Simulation summary

rev-vdW-DF2 run on Mo(CH2CHCHCH) adsorbed on the Mo(110) surface (remark: this method missed its lab check) finished: formation energy (against Mo(s), CH4(g) and H2(g)) = 3.32 eV
r2SCAN+rVV10//rev-vdW-DF2 run on acac adsorbed on Ru(0001), acac: acetylacetonate (remark: the same calculation in rev-vdW-DF2 missed its lab check) finished: formation energy (against CH4(g), H2O(g) and H2(g)) = 3.91 eV